Computed values

compound, symmetry, system, theory, remark, result
"Si(110), with one H on each top Si atom", -, "etch step I2(g) → I (on the site's neighbour I) + I (on the site's neighbour Si), with the surface's Si-Si (the named bond) parted (the first reaction of I2 near the Si-Si chain bond of (*Si)(*SiH)SiI2; once the site has reacted with 1 HI), 1.25 nm² cell", transition-state theory on rev-vdW-DF2//r²SCAN+rVV10, r2SCAN+rVV10 missed its lab check on barriers; a barrierless path may exist; a lower path may exist; another bond may react more easily, "base-10 logarithm of the reaction rate in s⁻¹ per unoccupied site, starting from the gaseous reactant at 1 Torr and 250 °C -2.4; base-10 logarithm of the reaction rate in s⁻¹ per unoccupied site, starting from the gaseous reactant at 1 Torr and 600 °C -0.3; log₁₀[k(25 °C)/s⁻¹] for reaction from the adsorbed complex -6.4; log₁₀[k(250 °C)/s⁻¹] for reaction from the adsorbed complex 1.9; log₁₀[k(600 °C)/s⁻¹] for reaction from the adsorbed complex 6.3"
"hydroxylated hexagonal La2O3(0001), with 10.0 OH per nm²", -, "O atom (in AlClHO; bonded to H and Al; accepting an H bond from O) of the adsorbed product of the step O-AlMeCl* + H2O → O-AlCl(OH)* + CH4 (earlier: AlMe2Cl monomer binds at O-H and loses Me as CH4), coverage 0.83 per nm²", r²SCAN ΔSCF on r²SCAN+rVV10 geometries, "its lab check passed, but had no case like this; one of several forms of this termination; the surface is metastable, as it has a lower form; the substrate's O line converged slowly; the product may have lower forms", O 1s initial-state shift vs. the substrate line 1.15 eV
a-InGaO (In:Ga = 1:2), -, "O atom (bonded to 2 In and 2 Ga; 3.10 Å from the defect) at an O vacancy holding one H (charge +1; as H on metal; the missing O was bonded to 2 In and 1 Ga; nearest metals Ga at 1.9 Å, In at 2.7 Å, Ga at 3.0 Å, Ga at 3.2 Å and In at 3.2 Å)", r2SCAN, "not checked against measurements; a learned potential made the glass; without the cell's charged background, about 0.2 eV higher per unit of positive charge; with the core hole its sign may differ", O 1s BE shift (initial state only) vs. mean O BE of the defect-free film -0.14 eV; defect-induced initial-state shift in the O 1s binding energy of the same atom -0.11 eV
"monolayer NbOClBr of NbOI2 type, Cl-top and Br-bottom", -, "in a form with the cell's two metals shifted opposite ways, on the polar form's lattice", PBEsol, not checked against measurements, total energy with respect to the polar structure 6.8 meV per 8-atom cell
Co (cobalt metal), Fm-3m, "interstitial S atom, ferromagnetic, lowest-energy site, S coordinated by 6 Co, referenced to H2S with H2 released", PBEsol on rescaled RPBE geometries, not checked against measurements, energy of solution ΔE_sol (ZPE not included) 1.64 eV; ZPE-corrected solution energy (ZPE from RPBE) 1.59 eV
polar orthorhombic (Pca21) ZrO2, -, "(011) film at -2% biaxial strain, uniform polarization reversal with the polar and spacer layers swapping roles", PBEsol, not checked against measurements, switching barrier E_b 34.0 meV per formula unit; half of the polarisation reversal 2P_s along the c-axis 58.4 μC/cm2
unsupported (001) nanosheet comprising 6 cationic layers of orthorhombic Pca21-Hf0.5Zr0.5O2, -, "c-axis polar, Hf and Zr planes alternating, (1×2) cell, 2 OH⁻ adsorbed at the positive polar face and 2 H⁺ at the negative polar face, 1 Ca substituted for Hf and 1 O vacancy in each 53 Å² cell, dopants in the first cation layer of the positive polar face", r²SCAN on r²SCAN+rVV10 geometries, the same calculation in r2SCAN+rVV10 missed its lab check; includes a lasting rearrangement of the host; includes a rearrangement of a face with the dopants in the middle, "Ca segregation energy relative to the film centre, negative when favourable -0.562 eV per Ca"
gas-phase dissociative ionization e⁻ + TeMe(NHtBu) → Te(NHtBu) + CH3⁺ + 2 e⁻, -, -, CCSD(T)//ωB97X-D3(BJ), not checked against measurements, reaction threshold energy from thermochemistry at 0 K 11.96 eV
β-Si3N4(0001) with NH2 and NH coverages of 6.0 and 6.0 nm⁻², -, "band of the antisymmetric Hf-N stretch of NH2 bonded to Hf (mixed with the motion of the slab's own bonds; the higher in wavenumber of 2 such; one mode per cell) at the reacting site after the step N-H* + N-Hf(NH2)3* → (N)2Hf(NH2)2* + NH3 (earlier: HfCl4 binds at N-H and loses Cl as HCl, then NH3 replaces the grafted group's Cl with NH2, releasing HCl (three times)), slab model with a cell area of 1.5 nm²", r²SCAN+rVV10, "the product may have lower forms; less sure, as it couples to atoms that were held", participation of the named motion in the band 15 %
m-hafnium(IV) oxide, -, "Ti–Sn complex (Ti_Hf–Sn_Hf), charge +1, spin 1/2, about C1 symmetry, nucleus: Hf with 7 O at 2.03 to 2.23 Å, 2.23 Å from the atom with the most spin", r²SCAN on HSE06 geometries, -, Voronoi atomic spin population ρ -0.012 electrons
wurtzite aluminium nitride, -, "Hf–Hf complex (Hf_Al–Hf_Al), charge -1, spin 1/2, about Cs symmetry, nucleus: Al with 4 N at 1.86 to 1.90 Å, 3.3 Å from the atom with the most spin, mean of 2 alike", DD-PBE0 on HSE06 geometries, the isotropic part lacks core polarization, isotropic component of the aluminum-27 hyperfine interaction 17.3 MHz; b(²⁷Al) = (A_∥ − A_iso)/2 1.31 MHz
single Cd atom on free-standing monolayer 1H-MoTe2 with a single Mo vacancy, -, -, r²SCAN+rVV10, not checked against measurements; a trap on the path costs more to leave; assumes that the spin changes freely, "permeation barrier across the sheet, referenced to the landing site 0.34 eV"
anatase TiO2 with 3 B_Ti + 1 B_i per 16 f.u., -, "most stable of the configurations tested, unstressed, P1 space group", r²SCAN+rVV10, not checked against measurements, effective coordination number (ECoN) of B 3.2; maximum atomic displacement of O relative to its ideal position 0.89 Å
the aqueous cleavage of the Sn-O bond of Sn(OH)3-OSn(OH)3 (a cluster model of SnO2) by H2O2 (keeping its O-O bond), -, "3 further explicit waters, etchant at 1 mol/L, a path on which the metal first binds the new group", PBE0-D3(BJ)/SMD//B3LYP-D4, "this method missed its lab check; the metal has fewer neighbors than in many solids, so may react far more easily than its film; the metal may hold too few waters; ωB97M-V's barriers on metals are below measured ones; forms with a further bridge, which can be much lower, were left out", "largest free energy barrier at 25 °C measured from the reactants or any preceding minimum 37.6 kJ/mol; log₁₀(k_TST/s⁻¹) per bond (25 °C, [etchant] = 1 M) 6.2"
[Y(H2PO4)2(H2O)6]⁺ in aqueous solution, -, "square antiprismatic, singlet, ligand bound by 2 phosphoryl O, protonated at phosphoryl O ×4; ligand, in any protonation state: phosphate", ωB97M-V/SMD//B3LYP-D4 with no outer waters, -, HOMO energy -10.744 eV; orbital energy of the possibly diffuse LUMO 0.412 eV; Gibbs energy of solvation in a continuum solvent -488.7 kJ/mol; dipole moment relative to the centre of mass 24.18 D
clean Ru(0001), -, "surface Ru atom (bonded to 9 Ru, and to Cl of the adsorbate; level with the adsorbate-free surface's top heavy atom; one of 7 alike) beside reacted WCl6 (split into Cl4W (on Ru) and 2 × Cl (on Ru)), at a coverage of 0.99/nm²", RPBE ΔSCF on r²SCAN+rVV10 geometries, "its lab check passed, but had no case like this; other products may be lower", "Ru 3d5/2 binding energy (referenced to the Fermi level, calibrated to one measured line) 279.73 eV; ruthenium 3d5/2 core-electron binding energy shift (ΔCEBE) from the same level in the substrate -0.26 eV"
quartz (silicon(IV) oxide), P3_221, "interstitial Ir atom, charge +3, atom: O with 2 Si at 1.71 to 1.72 Å and 1 Ir at 2.14 Å, 2.1 Å from the defect", r²SCAN ΔSCF, "such values missed their lab check; less sure, as charge may have moved towards the hole", O 1s binding energy shift with respect to the pristine bulk 3.74 eV; final-state relaxation contribution to the O 1s BE shift from the perfect-lattice value -0.92 eV
bare GaN(10-10) surface, -, "neutral As atom on N's site, 1.32 nm² simulation cell", r²SCAN+rVV10, -, "mean As–host bond length with As in the top atomic layer 2.39 Å; d_mean of the As–host bonds, As in the 2nd atomic layer 2.31 Å; mean distance from As in the third atomic layer to its bonded host neighbours 2.29 Å; average arsenic–host bond distance in the fourth atomic layer 2.26 Å; average As–host bond length for As in the sixth atomic layer 2.25 Å"
reaction Al(hfac)Cl* → AlCl* + hfac* on Al/Cu-terminated θ-CuAl2(101), -, hfac: hexafluoroacetylacetonate, harmonic transition-state theory on r²SCAN+rVV10//rev-vdW-DF2, the same calculation in rev-vdW-DF2 missed its lab check on barriers; the saddle has no imaginary mode on a rigid slab, log₁₀ of the forward rate constant k_f (s⁻¹) at 200 °C -2.7; log₁₀ of the forward rate constant k_f (s⁻¹) at 300 °C 0.2; log₁₀ of the forward rate constant k_f (s⁻¹) at 400 °C 2.2
bare rutile TiO2(110), -, "reaction MeOH → OMe* + H* (dissociative adsorption), 1.15 nm² cell", HSE06-D3(BJ)//r²SCAN+rVV10, not checked against measurements; sensitive to the slab's thickness, adsorption energy before reaction (negative if bound) -1.32 eV; ΔE_rxn from the separated reactants to the product -1.53 eV
bare Ir(111), -, "ordered monolayer of the carboxylic acid C9H18O2 (R-COOH → RCOO* + ½ H2, R = octyl), 3.93 molecules per nm², 1 per cell", rev-vdW-DF2, not checked against measurements; a thicker slab probably binds a little more strongly, "average reaction energy per adsorbate (uncoated surface and gas as reference, negative = favourable) -1.36 eV; SAM formation energy per area vs the unfunctionalized surface and gas-phase precursor (favorable when negative) -5.3 eV/nm²"
antipolar orthorhombic (Pbca) Hf0.5Zr0.5O2 with Ga on 6.25% of the cation sites and P on 6.25% of the cation sites, -, "stress-free, one quasi-random Hf14Zr14Ga2P2O64 cell", r2SCAN, not checked against measurements, total energy difference with respect to the polar Pca2_1 polymorph 33.3 meV per formula unit
an O vacancy with added H near the interface of amorphous HfO2 on amorphous InGaZnO4, -, 0.8 Å into the amorphous InGaZnO4 from interface 1, HSE06, one site in one model; the passivant doesn't stay bonded at the defect, "integrated spin density in charge state +2 1 μB; length of the shortest bond formed by the H atom, with O, charge state +2 0.977 Å; intrinsic atomic orbital charge, H atom, q = +2 0.37 e; largest atomic Hirshfeld spin population, on Ga, charge state +2 0.34 μB"
gas-phase abstraction MoHCp(CO)3 + Cl → MoCp(CO)3 + HCl, -, -, ωB97X-D3(BJ), -, S(TS) − S(separated reactants) at 298 K and 1 bar on the doublet spin surface -106.6 J/(mol K); ΔE_ZPE (doublet TS minus separated reactants) -5.3 kJ/mol
wurtzite zinc monoxide, P6_3mc, "Ir atom occupying a Zn lattice site, global-minimum configuration found for each charge state", DD-r²SCAN, not checked against measurements, "ΔV_rel (q = +1, E_F = E_V) 8.7 Å³; relaxation volume (charge state +1, electron reservoir at the CBM) 11.2 Å³; linear strain dependence of the formation energy under in-plane biaxial tension on (001), defect charge +1, Fermi level pinned at the valence band edge -185 meV/%; dE_f/dε for uniaxial stress ∥ [100] (ε > 0 in tension, q = +1, E_F = E_VBM, min. over orientations) -83 meV/%; formation energy change per unit tensile strain under [100] uniaxial stress, highest value over orientations, q = +1, E_F at the valence band maximum -34 meV/%"
NH2 adsorbate on an InP(100)-(2×2) slab ending in P dimers that each hold one H atom, -, "molecular adsorbate, areal density 0.72 nm⁻²", RPBE-D3//r²SCAN+rVV10, "not checked against measurements; a self-trapped state could be lower; the gap nearly closes, so it's sensitive to the cell and method; at best metastable, as a reacted form is lower in r2SCAN+rVV10", "electronic adsorption energy ΔE_ads, exothermic negative -1.51 eV"
cubic diindium trioxide, -, "Zn–Zn complex (Zn_In–Zn_In), global-minimum configuration found for each charge state", HSE06, the pair may not be bound; not checked against measurements, "formation energy relative to the unstrained crystal at -1.5% hydrostatic volume strain, charge -2, Fermi energy at the valence band edge -87 meV; formation energy relative to the unstrained crystal at +1.5% hydrostatic volume strain, charge -2, Fermi energy at the valence band edge 72 meV; change in defect formation energy at -2% biaxial strain in the (001) plane, most favorable orientation, charge state -2, Fermi level at the VBM -211 meV; change in defect formation energy at +2% biaxial strain in the (001) plane, most favorable orientation, charge state -2, Fermi level at the VBM 15 meV; ΔE_form (-1% strain, uniaxial stress ∥ [110], q = -2, E_F at VBM, most stable orientation) -41 meV; ΔE_form (+1% strain, uniaxial stress ∥ [110], q = -2, E_F at VBM, most stable orientation) -1 meV"
Nb_Zr substitutional defect in amorphous ZrB2, -, mean of the per-site values, PBEsol on r²SCAN geometries, not checked against measurements; a learned potential made the glass, substitutional formation energy referenced to bulk Nb and bulk Zr 0.47 eV
"near-interface Si vacancy, SiO2 on relaxed (001) Si0.75Ge0.25", -, "d = 3.8 Å from interface 1 into Si0.75Ge0.25, Ge_1Si_3 coordination, Fermi level at the Si0.75Ge0.25 valence-band maximum, Si reference", HSE06, one site in one model; includes a wider rearrangement of the stack; the defect moves or rebonds away from this site; not converged with the cell's size; not checked against measurements, E_form(q = -1) 3.35 eV
clean Mo(110), -, "band of the O-C stretch of CH3 bonded to O (one mode per cell) at the reacting site before the step OMe* → H2C=O* + H* (earlier: OMe is adsorbed alone), slab model with a cell area of 1.1 nm²", r²SCAN+rVV10, -, mean internuclear distance r of the bonds taking part in the stretch 1.438 Å; Cartesian interatomic force constant along the bond 17.3 eV/Å²
surface reaction AlI_ad → Al_ad + I_ad on the Al termination of NiAl(100), -, -, harmonic transition-state theory on rev-vdW-DF2, this method missed its lab check on barriers, "log₁₀ of the forward rate constant k_f (s⁻¹) at 200 °C 10.0; log₁₀ of the forward rate constant k_f (s⁻¹) at 300 °C 10.5; log₁₀ of the forward rate constant k_f (s⁻¹) at 400 °C 10.7; log10 k_b (s⁻¹ per site, unit coverages) at 300 °C 6.2; reactive sticking coefficient at 300 °C (log10) 0.0"
TaF5* → TaF4* + F* step on Si-terminated TaSi2(10-12) at a CH3 precoverage of 6.5 nm⁻², -, periodic surface cell of 1.53 square nanometres, optB88-vdW//rev-vdW-DF2, "the same calculation in rev-vdW-DF2 missed its lab check on clean surfaces' barriers; the surface itself rearranges; the layer rearranges into a higher form than its reference, and a lower one may exist; getting through the layer probably has a higher barrier; it binds differently on the clean surface", "coverage-induced shift of the transition-state energy from its clean-surface value, both relative to the gas phase 0.42 eV"